1. electron-impact ion-pair formation from gas-phase AsS2 giving AsS⁺ and S⁻: PBE0-D3(BJ)//ωB97X-D3(BJ) (remark: not checked against measurements) thermodynamic energy threshold E_thr at 0 K 8.69 eV
2. appearance of Sn⁺ from gas-phase SnS under electron impact (co-products: S + 2 e⁻): PBE0-D3(BJ)//ωB97X-D3(BJ) (remark: not checked against measurements) thermodynamic energy threshold E_thr at 0 K 11.96 eV
3. gas-phase DEA reaction SiOI + e⁻ → SiO + I⁻: r²SCAN-D4//ωB97X-D3(BJ) (remark: not checked against measurements) thermodynamic energy threshold E_thr at 0 K -2.08 eV
4. the gas-phase dissociative electron attachment e⁻ + Zn(NEtMe) → Zn + NEtMe⁻: CCSD(T)//ωB97X-D3(BJ) (remark: not checked against measurements) thermodynamic energy threshold E_thr at 0 K -0.05 eV
5. the gas-phase dissociative ionization e⁻ + WF3Cl3 → WF3Cl2 + Cl⁺ + 2 e⁻: r²SCAN-D4//ωB97X-D3(BJ) (remark: not checked against measurements) thermodynamic energy threshold E_thr at 0 K 16.05 eV
6. gas-phase reaction e + RuH2F2 → RuH2F + F⁺ + 2e: CCSD(T)//ωB97X-D3(BJ) (remark: not checked against measurements; a species has a lower, rearranged form) thermodynamic energy threshold E_thr at 0 K 22.24 eV
7. dissociative ionization of gaseous Ge(SiH3)2 to Ge(SiH3)⁺ + SiH3 + 2e⁻ by electron impact: r²SCAN-D4//ωB97X-D3(BJ) (remark: not checked against measurements) thermodynamic energy threshold E_thr at 0 K 10.07 eV
8. gas-phase ion-pair formation e⁻ + GeCl3(dmae) → GeCl3⁻ + dmae⁺ (rearranged) + e⁻, dmae: 2-dimethylaminoethoxo: PBE0-D3(BJ)//ωB97X-D3(BJ) (remark: not checked against measurements) thermodynamic energy threshold E_thr at 0 K 4.81 eV
9. gas-phase dissociative electron attachment e⁻ + SbEtCl2 → SbCl2⁻ + C2H5: B2GP-PLYP-D3(BJ)//ωB97X-D3(BJ) (remark: not checked against measurements; a ground state's spin is unsure) thermodynamic energy threshold E_thr at 0 K 0.55 eV
10. gas-phase dissociative electron attachment e⁻ + Mo(allyl) → Mo⁻ + allyl: B2GP-PLYP-D3(BJ)//ωB97X-D3(BJ) (remark: not checked against measurements) thermodynamic energy threshold E_thr at 0 K 1.44 eV
11. dissociative ionization of gaseous Ir(SiH3)(CO)2 to Ir(CO)2⁺ + SiH3 + 2e⁻ by electron impact: CCSD(T)//ωB97X-D3(BJ) (remark: not checked against measurements; a ground state's spin is unsure) thermodynamic energy threshold E_thr at 0 K 11.35 eV
12. the gas-phase dissociative ionization e⁻ + SiF2I2 → SiF2I + I⁺ + 2 e⁻: ωB97M-V//ωB97X-D3(BJ) (remark: not checked against measurements) thermodynamic energy threshold E_thr at 0 K 13.48 eV